1. ordered Sr<sub>0.5</sub>Ca<sub>0.5</sub>Mg<sub>2</sub> in P6<sub>3</sub>mc: PET-MAD-S 1.6 (machine-learned potential) isotropic aggregate V<sub>S</sub> 2.944 km/s, θ<sub>D</sub> from elastic constants 310.9 K
2. ordered In<sub>0.25</sub>Ga<sub>0.75</sub>P<sub>0.5</sub>Sb<sub>0.5</sub> in Cm: GGA-PBEsol isotropic aggregate V<sub>S</sub> 2.612 km/s, θ<sub>D</sub> from elastic constants 294.1 K
3. ordered Sn<sub>0.5</sub>Si<sub>0.5</sub>Ge<sub>2</sub>Pb in Amm2: PET-MAD-S 1.6 (machine-learned potential) isotropic aggregate V<sub>S</sub> 1.977 km/s, θ<sub>D</sub> from elastic constants 215.3 K
4. gallium scandium aluminum nitride (Ga<sub>4</sub>ScAlN<sub>6</sub>) in Cm: MACE-MPA-0 (machine-learned potential) isotropic aggregate V<sub>S</sub> 4.105 km/s, θ<sub>D</sub> from elastic constants 595.1 K